First-principles data

Co2CuGe2 in Pmma, (010) surface by r²SCAN => E_ad of C using r²SCAN 2.828 eV, r2SCAN E_ad(CH3) 0.34 eV, r2SCAN adsorption energy of C relative to that of CH3 2.49 eV
LuCo2 in P6_3/mmc, (10-10) surface by r²SCAN => E_ad of C using r²SCAN 1.354 eV, r2SCAN E_ad(CH3) -0.04 eV, r2SCAN adsorption energy of C relative to that of CH3 1.39 eV
Fe5Ge in P-3m1, (0001) surface, slab: large by r²SCAN => E_ad of C using r²SCAN 1.87 eV, E_ad of O using r²SCAN -0.71 eV, r²SCAN adsorption energy difference ΔE_C* − ΔE_O* 2.58 eV
Co4In3Sn in R-3m, (11-20) surface by r²SCAN => E_ad of C using r²SCAN 2.389 eV, r2SCAN E_ad(CH3) 1.01 eV, r2SCAN adsorption energy of C relative to that of CH3 1.38 eV
NbMn3Pd12 in P4/mmm, (101) surface, slab: large by r²SCAN => E_ad of C using r²SCAN 3.222 eV, r2SCAN E_ad(CH3) 0.79 eV, r2SCAN adsorption energy of C relative to that of CH3 2.43 eV
NdPdAs in P6_3/mmc, (10-12) surface by r²SCAN => E_ad of C using r²SCAN 3.263 eV, r2SCAN E_ad(CH3) -0.03 eV, r2SCAN adsorption energy of C relative to that of CH3 3.30 eV
NdPt3 in Pm-3m, (111) surface by r²SCAN => E_ad of C using r²SCAN 1.234 eV, r2SCAN E_ad(CH3) 0.06 eV, r2SCAN adsorption energy of C relative to that of CH3 1.17 eV
Hf5NiSn3 in P63/mcm, (11-22) surface, slab: large by r²SCAN => E_ad of C using r²SCAN 0.83 eV